First-principles data

Calculations on a surface Hf atom (bonded to 5 O, and to O of the adsorbate; 0.8 Å below the adsorbate-free surface's top heavy atom) beside intact adsorbed H2O on bare (001) surface of monoclinic HfO2 (adsorption density 0.95 nm⁻²) with r2SCAN on r2SCAN+rVV10 geometries (remark: the surface is metastable, as it has a lower form; at best metastable, as a reacted form is lower) yield a Bader charge of Hf (ground state) of 2.62 e and a Bader charge of Hf (with the core hole, counting its charge) of 2.76 e.